Relaxed structures from a DFT study of interstitial Si in SiC (F-43m)

They can include metastable forms and reference structures, such as a clean host or a free molecule. Learned potentials proposed many of the starting structures, and made any amorphous part.

A periodic cell (C108Si109, charge +3, net moment 1 μB), relaxed in HSE06:
217
Lattice="0 13.0701 0 -13.0701 0 0 0 0 13.0701" pbc="T T T"
Si -8.718 0 -0.001
Si -4.353 0.001 0
Si -0.001 0 -0.001
Si -10.896 2.174 -0.001
Si -6.535 2.169 0
Si -2.175 2.175 -0.001
Si -8.721 4.351 -0.001
Si -4.352 4.351 0.001
Si -0.001 4.353 0
Si -10.9 6.535 0
Si -6.535 6.534 -0.001
Si -2.17 6.535 0
Si -8.72 8.72 -0.001
Si -4.351 8.72 -0.001
Si -0.001 8.718 -0.001
Si -10.895 10.895 -0.001
Si -6.535 10.9 0
Si -2.175 10.895 -0.001
C -11.982 1.089 1.088
C -7.625 1.09 1.089
C -3.266 1.089 1.088
C -9.804 3.267 1.089
C -5.444 3.26 1.083
C -1.089 3.266 1.088
C -11.981 5.446 1.089
C -7.626 5.444 1.084
C -3.261 5.443 1.083
C -9.81 7.627 1.082
C -5.445 7.626 1.084
C -1.091 7.625 1.089
C -11.983 9.804 1.087
C -7.628 9.809 1.082
C -3.267 9.803 1.089
C -9.805 11.982 1.087
C -5.446 11.981 1.089
C -1.089 11.981 1.088
Si -6.539 4.338 2.145
Si -8.734 6.53 2.144
Si -4.338 6.539 2.145
Si -6.531 8.734 2.144
Si -10.896 0 2.173
Si -6.535 0.001 2.168
Si -2.175 0 2.174
Si -8.722 2.172 2.171
Si -4.353 2.172 2.171
Si -0.001 2.175 2.174
Si -10.898 4.35 2.169
Si -2.172 4.353 2.171
Si -0.001 6.535 2.168
Si -10.898 8.718 2.169
Si -2.172 8.722 2.171
Si -8.719 10.898 2.169
Si -4.35 10.897 2.169
Si -0.001 10.895 2.173
C -5.427 5.426 3.232
C -7.643 7.643 3.235
C -9.804 1.09 3.266
C -5.444 1.084 3.259
C -1.089 1.089 3.265
C -11.98 3.268 3.267
C -7.619 3.275 3.274
C -3.267 3.266 3.265
C -1.084 5.443 3.259
C -9.797 5.454 3.27
C -11.987 7.627 3.259
C -3.276 7.618 3.274
C -9.807 9.806 3.261
C -5.454 9.796 3.27
C -1.091 9.803 3.266
C -11.982 11.982 3.265
C -7.627 11.986 3.259
C -3.268 11.979 3.267
Si -6.532 6.532 4.152
Si -8.721 0 4.35
Si -6.539 2.146 4.337
Si -10.898 2.17 4.349
Si -8.753 4.327 4.326
Si -4.346 4.346 4.345
Si -10.92 6.531 4.337
Si -2.146 6.539 4.337
Si -8.732 8.732 4.341
Si 0 8.72 4.35
Si -4.327 8.752 4.326
Si -6.531 10.919 4.337
Si -2.171 10.897 4.349
Si -4.352 0.002 4.35
Si -0.001 0.001 4.352
Si -2.172 2.172 4.352
Si -0.002 4.351 4.35
Si -10.898 10.897 4.352
C -11.981 1.09 5.445
C -7.626 1.085 5.443
C -3.261 1.084 5.442
C -5.427 3.233 5.425
C -1.084 3.26 5.442
C -11.984 5.444 5.443
C -3.234 5.426 5.425
C -9.836 7.648 5.423
C -1.085 7.626 5.443
C -11.988 9.81 5.442
C -7.648 9.835 5.424
C -9.81 11.987 5.442
C -5.445 11.984 5.443
C -1.091 11.981 5.445
C -9.797 3.271 5.453
C -7.6 5.48 5.479
C -5.48 7.6 5.479
C -3.272 9.796 5.453
Si -10.9 0.001 6.534
Si -6.535 0 6.533
Si -2.17 0.001 6.534
Si -8.734 2.145 6.529
Si -4.338 2.146 6.538
Si -0.001 2.169 6.534
Si -6.532 4.153 6.531
Si -10.92 4.338 6.53
Si -2.146 4.338 6.538
Si -8.928 6.52 6.519
Si -6.527 6.526 6.525
Si -4.153 6.532 6.531
Si -0.001 6.534 6.533
Si -10.92 8.735 6.536
Si -2.146 8.734 6.529
Si -6.521 8.928 6.519
Si -8.735 10.92 6.536
Si -4.339 10.919 6.53
Si -0.001 10.9 6.534
C -9.81 1.083 7.627
C -5.445 1.085 7.625
C -1.091 1.09 7.624
C -7.643 3.236 7.642
C -11.987 3.26 7.626
C -3.276 3.275 7.617
C -9.836 5.424 7.647
C -1.085 5.444 7.625
C -5.48 5.48 7.599
C -11.983 7.625 7.624
C -7.582 7.582 7.581
C -3.237 7.643 7.642
C -9.795 9.795 7.616
C -5.425 9.835 7.647
C -1.084 9.809 7.627
C -11.98 11.979 7.623
C -7.626 11.983 7.624
C -3.261 11.986 7.626
Si -8.72 0 8.719
Si -4.351 0 8.719
Si -0.001 0 8.717
Si -6.531 2.145 8.733
Si -10.898 2.17 8.717
Si -2.172 2.172 8.721
Si -8.732 4.342 8.731
Si 0 4.351 8.719
Si -10.92 6.537 8.734
Si -2.146 6.53 8.733
Si -8.746 8.745 8.744
Si -4.343 8.732 8.731
Si -0.001 8.72 8.719
Si -10.897 10.896 8.721
Si -6.537 10.92 8.734
Si -2.171 10.898 8.717
Si -4.327 4.327 8.751
Si -6.521 6.52 8.927
C -11.983 1.088 9.803
C -7.628 1.083 9.808
C -3.267 1.09 9.802
C -9.807 3.262 9.805
C -5.454 3.271 9.795
C -1.091 3.267 9.802
C -11.988 5.443 9.809
C -7.648 5.424 9.834
C -3.272 5.454 9.795
C -9.795 7.617 9.794
C -5.425 7.648 9.834
C -1.084 7.628 9.808
C -11.98 9.803 9.802
C -7.618 9.795 9.794
C -3.263 9.806 9.805
C -9.803 11.979 9.802
C -5.444 11.987 9.809
C -1.088 11.982 9.803
Si -10.895 0 10.894
Si -6.535 0.001 10.899
Si -2.175 0 10.894
Si -8.719 2.17 10.897
Si -4.35 2.17 10.896
Si -0.001 2.174 10.894
Si -6.531 4.338 10.918
Si -2.171 4.35 10.896
Si -10.898 4.353 10.896
Si -8.735 6.537 10.919
Si -4.339 6.531 10.918
Si -0.001 6.535 10.899
Si -10.897 8.722 10.895
Si -6.538 8.735 10.919
Si -2.171 8.718 10.897
Si -8.722 10.896 10.895
Si -4.353 10.897 10.896
Si -0.001 10.895 10.894
C -9.805 1.088 11.981
C -5.446 1.09 11.98
C -1.089 1.089 11.98
C -11.982 3.266 11.981
C -7.627 3.26 11.985
C -3.268 3.268 11.978
C -9.81 5.443 11.986
C -5.445 5.444 11.983
C -1.091 5.446 11.98
C -11.98 7.624 11.978
C -7.626 7.625 11.982
C -3.261 7.627 11.985
C -9.803 9.803 11.978
C -5.444 9.81 11.986
C -1.088 9.804 11.981
C -11.981 11.981 11.98
C -7.625 11.979 11.978
C -3.266 11.982 11.981

A periodic cell (C108Si109), relaxed in HSE06:
217
Lattice="0 13.0701 0 -13.0701 0 0 0 0 13.0701" pbc="T T T"
Si -2.181 2.179 0.019
Si -10.73 2.34 0.005
Si -2.342 10.728 0.005
Si -10.891 10.889 0.019
C -7.614 1.097 1.099
C -3.27 1.072 1.086
C -5.441 3.266 1.089
C -1.074 3.268 1.086
C -9.713 3.357 1.127
C -3.268 5.439 1.089
C -11.973 5.456 1.099
C -7.603 5.467 1.097
C -9.804 7.629 1.089
C -5.469 7.601 1.097
C -1.098 7.613 1.099
C -3.359 9.711 1.127
C -11.998 9.8 1.086
C -7.631 9.802 1.089
C -9.802 11.996 1.086
C -5.457 11.972 1.099
C -11.812 1.258 1.193
C -1.259 11.81 1.193
Si -10.857 0.017 2.202
Si -6.536 -0.001 2.187
Si -13.053 2.213 2.202
Si -8.684 2.193 2.197
Si -4.357 2.174 2.179
Si -10.876 4.386 2.197
Si -6.526 4.361 2.182
Si -2.175 4.355 2.179
Si -8.709 6.544 2.182
Si -4.363 6.524 2.182
Si -0.001 6.534 2.187
Si -10.896 8.713 2.179
Si -6.546 8.707 2.182
Si -2.195 8.682 2.197
Si -8.715 10.895 2.179
Si -4.388 10.875 2.197
Si -0.019 10.855 2.202
Si -2.215 13.051 2.202
C -1.083 1.082 3.245
C -11.988 11.987 3.245
C -9.776 1.102 3.286
C -5.444 1.087 3.27
C -11.968 3.294 3.286
C -7.606 3.277 3.282
C -3.265 3.263 3.262
C -5.443 5.442 3.275
C -1.089 5.442 3.27
C -9.793 5.464 3.282
C -11.982 7.626 3.27
C -7.628 7.626 3.275
C -3.279 7.604 3.282
C -9.807 9.805 3.262
C -5.466 9.791 3.282
C -1.103 9.775 3.286
C -7.627 11.981 3.27
C -3.295 11.967 3.286
Si -0.001 -0.001 4.347
Si -2.175 2.174 4.347
Si -10.896 10.894 4.347
Si -8.702 0.004 4.366
Si -10.883 2.187 4.362
Si -6.524 2.18 4.363
Si -13.065 4.368 4.366
Si -8.705 4.365 4.362
Si -4.353 4.351 4.358
Si -10.89 6.545 4.363
Si -6.536 6.534 4.359
Si -2.182 6.523 4.363
Si -8.719 8.717 4.358
Si -4.366 8.704 4.362
Si -0.006 8.701 4.366
Si -6.547 10.888 4.363
Si -2.189 10.881 4.362
Si -4.369 13.064 4.366
C -11.98 1.09 5.438
C -7.613 1.091 5.448
C -3.266 1.086 5.437
C -9.794 3.276 5.448
C -5.437 3.266 5.45
C -1.087 3.265 5.437
C -3.267 5.436 5.45
C -11.978 5.457 5.448
C -9.804 7.633 5.45
C -1.093 7.612 5.448
C -11.984 9.804 5.437
C -7.634 9.802 5.45
C -3.277 9.793 5.448
C -9.805 11.983 5.437
C -5.458 11.977 5.448
C -1.092 11.978 5.438
C -7.62 5.45 5.45
C -5.451 7.619 5.45
Si -10.889 0.001 6.528
Si -6.536 -0.001 6.538
Si -13.068 2.181 6.528
Si -8.702 2.183 6.53
Si -4.349 2.175 6.534
Si -2.177 4.347 6.534
Si -10.887 4.368 6.53
Si -6.529 4.357 6.534
Si -8.713 6.541 6.534
Si -4.359 6.527 6.534
Si -0.001 6.534 6.538
Si -10.895 8.721 6.534
Si -6.543 8.711 6.534
Si -2.185 8.701 6.53
Si -8.723 10.893 6.534
Si -4.369 10.885 6.53
Si -0.003 10.888 6.528
Si -2.182 13.067 6.528
C -9.791 1.093 7.608
C -5.441 1.087 7.618
C -1.093 1.092 7.61
C -11.977 3.279 7.608
C -7.616 3.271 7.62
C -3.261 3.26 7.626
C -5.443 5.442 7.625
C -1.089 5.439 7.618
C -9.799 5.454 7.62
C -11.983 7.629 7.618
C -7.628 7.627 7.625
C -3.273 7.615 7.62
C -9.81 9.809 7.626
C -5.455 9.797 7.62
C -1.095 9.79 7.608
C -11.978 11.976 7.61
C -7.631 11.981 7.618
C -3.28 11.975 7.608
Si -8.71 0.007 8.703
Si -0.001 -0.001 8.673
Si -10.877 2.193 8.678
Si -6.525 2.179 8.703
Si -2.171 2.169 8.715
Si -4.352 4.35 8.71
Si -13.063 4.36 8.703
Si -8.705 4.364 8.704
Si -10.89 6.545 8.703
Si -6.536 6.534 8.707
Si -2.181 6.523 8.703
Si -8.72 8.718 8.71
Si -4.366 8.704 8.704
Si -0.008 8.708 8.703
Si -10.901 10.899 8.715
Si -6.547 10.889 8.703
Si -2.195 10.875 8.678
Si -4.362 13.062 8.703
C -11.97 1.1 9.731
C -1.102 11.968 9.731
C -7.613 1.093 9.786
C -3.268 1.074 9.8
C -9.793 3.277 9.791
C -5.438 3.264 9.8
C -1.076 3.266 9.8
C -7.62 5.45 9.797
C -3.265 5.436 9.8
C -11.977 5.457 9.786
C -9.806 7.632 9.8
C -5.452 7.618 9.797
C -1.095 7.611 9.786
C -11.996 9.802 9.8
C -7.634 9.805 9.8
C -3.279 9.791 9.791
C -9.803 11.994 9.8
C -5.459 11.975 9.786
Si -6.536 -0.001 10.884
Si -10.867 0.075 10.861
Si -12.995 2.203 10.861
Si -8.674 2.201 10.873
Si -4.352 2.167 10.89
Si -10.868 4.396 10.873
Si -6.524 4.362 10.883
Si -2.169 4.35 10.89
Si -8.708 6.546 10.883
Si -4.363 6.523 10.883
Si -0.001 6.534 10.884
Si -10.903 8.718 10.89
Si -6.547 8.707 10.883
Si -2.203 8.672 10.873
Si -8.72 10.901 10.89
Si -4.398 10.867 10.873
Si -0.077 10.865 10.861
Si -2.205 12.993 10.861
C -9.726 1.13 11.981
C -5.451 1.089 11.978
C -1.09 1.088 11.971
C -11.94 3.344 11.981
C -7.606 3.288 11.978
C -3.255 3.254 11.979
C -5.443 5.441 11.978
C -1.091 5.449 11.978
C -9.782 5.463 11.978
C -11.981 7.619 11.978
C -7.629 7.627 11.978
C -3.29 7.605 11.978
C -1.132 9.724 11.981
C -9.816 9.815 11.979
C -5.465 9.78 11.978
C -3.346 11.938 11.981
C -11.982 11.98 11.971
C -7.621 11.979 11.978
Si -12.321 0.748 12.645
Si -0.75 12.32 12.645
Si -8.688 0.012 13.067
Si -6.532 2.184 13.068
Si -13.058 4.382 13.067
Si -8.666 4.404 13.067
Si -4.353 4.351 13.067
Si -10.886 6.538 13.068
Si -6.536 6.534 13.067
Si -2.186 6.53 13.068
Si -8.719 8.717 13.067
Si -4.406 8.664 13.067
Si -0.014 8.687 13.067
Si -6.539 10.884 13.068
Si -4.383 13.056 13.067
